First-principles data

1. a-HfO2 slab with 6.7 surface OH per nm², reaction TiCl4 → TiCl3* + Cl*, 1.19 nm² periodic slab, gas held at 10 Pa: transition-state theory on ωB97M-V//r2SCAN+rVV10 (remark: r2SCAN+rVV10 missed its lab check on sticking probabilities; a lower path may exist; a proton moves first, over the path's highest saddle; includes a surface proton's move; one patch of a glass that a learned potential made; other bonds change too; the adsorbed molecule has a nearly broken bond) log k (base 10, k in s⁻¹) for the surface reaction from the adsorbed state at 250 °C 6.7
2. Cu2O(100) model of the Cu native oxide, with 5.6 bridging OH sites per nm², reaction Ru(EtCp)(NC4H4) → C11H12NRu* + H* (by C-H scission; Ru(EtCp)(NC4H4) = (ethylcyclopentadienyl)(pyrrolyl)ruthenium), 1.43 nm² periodic slab, gas held at 10 Pa: transition-state theory on optB88-vdW//r2SCAN+rVV10 (remark: r2SCAN+rVV10 missed its lab check on sticking probabilities; with estimated vibrations) log k (base 10, k in s⁻¹) for the surface reaction from the adsorbed state at 250 °C -1.8
3. O-terminated TiN(111) with 1 ML O on the sites of the next N layer and H on 1/3 of the O atoms, reaction O-H* + MoCp2H2 → O-MoH2(C5H5)* + CpH (MoCp2H2 = bis(cyclopentadienyl)dihydridomolybdenum), 0.93 nm² periodic slab, gas held at 10 Pa: transition-state theory on optB88-vdW//r2SCAN+rVV10 (remark: r2SCAN+rVV10 missed its lab check on sticking probabilities; a higher saddle may lie on the way; a lower path may exist; with estimated vibrations) log k (base 10, k in s⁻¹) for the surface reaction from the adsorbed state at 250 °C -9.9
4. bare Ru(0001) slab, reaction Hf(NMe2)4 → C8H23HfN4* + H* (by C-H scission; Hf(NMe2)4 = tetrakis(dimethylamido)hafnium) at a full inhibitor layer of hexamethyldisilazane (bound by SiMe3(NHSiMe3) → Si2C6H18N* + ½ H2; 1.9 per nm²), 1.57 nm² periodic slab, gas held at 10 Pa: transition-state theory on rev-vdW-DF2//r2SCAN+rVV10 (remark: not checked against measurements; other bonds change too; with estimated vibrations) log k (base 10, k in s⁻¹) for the surface reaction from the adsorbed state at 250 °C 2.5